Calculated properties

Pd13Co2Ti5 (P4/mmm, no. 123)
functional: DFT (r2SCAN)
formation energy per atom: -0.56 eV atom⁻¹

Ba2SrNb2As4 (Pmn21)
functional: DFT (r2SCAN)
formation energy per atom: -1.01 eV atom⁻¹

SnMg2S4 (I-42d, no. 122)
functional: r2SCAN+rVV10
formation energy per atom: -1.14 eV atom⁻¹

CoFeC2N6H12S4 (P1)
functional: r2SCAN+rVV10
formation energy per atom: -0.34 eV atom⁻¹

SrMnSiO5 (P63/mmc)
functional: r2SCAN+U
formation energy per atom: -2.67 eV atom⁻¹

TeO (P21)
functional: r2SCAN+rVV10
formation energy per atom: -0.81 eV atom⁻¹

lanthanum monosilicide (LaSi) (Cmcm, no. 63), without spin polarization
functional: DFT (r2SCAN)
formation energy per atom: -0.79 eV atom⁻¹
experiment: LaSi (Pnma): formation enthalpy = -130 kJ/mol, or -0.65 eV/atom (298 K)

HfFeMnN3 (Cm, no. 8)
functional: DFT (r2SCAN)
formation energy per atom: -0.92 eV atom⁻¹

SnBi2S5 (Pmn2_1, no. 31)
functional: r2SCAN+rVV10
formation energy per atom: -0.43 eV atom⁻¹

Ti3ScO6 (P1, no. 1)
functional: r2SCAN+U
formation energy per atom: -3.33 eV atom⁻¹

TiTa2Cr6 (I41/amd)
functional: DFT (r2SCAN)
formation energy per atom: 0.05 eV atom⁻¹

ScBiSe3 (Pnma, no. 62)
functional: r2SCAN+rVV10
formation energy per atom: -1.19 eV atom⁻¹

NbZrCo2F12 (R-3, no. 148)
functional: r2SCAN+U+rVV10
formation energy per atom: -3.13 eV atom⁻¹

SnFeBa (P-1, no. 2)
functional: DFT (r2SCAN)
formation energy per atom: -0.50 eV atom⁻¹

AgMg3Sb3 (P3m1, no. 156)
functional: r2SCAN+rVV10
formation energy per atom: -0.32 eV atom⁻¹

W32Ti24C39 (R3m, no. 160)
functional: DFT (r2SCAN)
formation energy per atom: -0.56 eV atom⁻¹

Sc3RhO6 (R3)
functional: r2SCAN+rVV10
formation energy per atom: -3.13 eV atom⁻¹

NaBi2SbO6 (Pbcn)
functional: r2SCAN+rVV10
formation energy per atom: -1.59 eV atom⁻¹

Sn5Te4 (R-3m, no. 166)
functional: r2SCAN+rVV10
formation energy per atom: -0.17 eV atom⁻¹

Fe2Ga2Te5 (Pmmn)
functional: r2SCAN+rVV10
formation energy per atom: -0.18 eV atom⁻¹

Rh13Mn3Er4B4 (Amm2, no. 38)
functional: DFT (r2SCAN)
formation energy per atom: -0.63 eV atom⁻¹

Ni3Mo2N4 (P-1)
functional: DFT (r2SCAN)
formation energy per atom: -0.23 eV atom⁻¹

GaNiTe2 (P-6m2, no. 187)
functional: r2SCAN+rVV10
formation energy per atom: -0.29 eV atom⁻¹

TaSrSO7 (Aea2, no. 41)
functional: DFT (r2SCAN)
formation energy per atom: -2.46 eV atom⁻¹

AgGa4P3Se2 (C2/c)
functional: r2SCAN+rVV10
formation energy per atom: -0.48 eV atom⁻¹

Al2WAs4 (Pmn2_1, no. 31)
functional: r2SCAN+rVV10
formation energy per atom: -0.31 eV atom⁻¹

Pt2Y2Te5 (P4_2/m, no. 84)
functional: r2SCAN+rVV10
formation energy per atom: -0.88 eV atom⁻¹

Fe3Mn4Se8 (P-3m1, no. 164)
functional: DFT (r2SCAN)
formation energy per atom: -0.64 eV atom⁻¹

PtSiO4 (I4_1md, no. 109)
functional: hybrid DFT (HSE06)
formation energy per atom: -1.57 eV atom⁻¹

Sc2CaSi2 (Cmce, no. 64)
functional: DFT (r2SCAN)
formation energy per atom: -0.71 eV atom⁻¹

MgGeBi2 (P3m1)
functional: r2SCAN+rVV10
formation energy per atom: 0.01 eV atom⁻¹

Pd2SiS4 (P4/nmm)
functional: rev-vdW-DF2
formation energy per atom: -0.47 eV atom⁻¹